Q: What does optB86b-vdW give for a parallel bilayer of PtS2 midway between AbC AbC and AbC BcA stacking (stacking written from the bottom layer up, anion sites capitalized) (remark: not checked against measurements; sensitive to the choice of valence shells)?
A: The energy relative to AbC AbC stacking is 50.59 meV per unit cell and the interlayer spacing between the facing atomic planes is 2.993 Å.